When YScInN3 (C2/m) (C2/m order with 57% unlike pairs) is calculated with PBEsol, the total energy with respect to the C2/m configuration with 71% unlike-atom pairs is -13.31 meV per atom.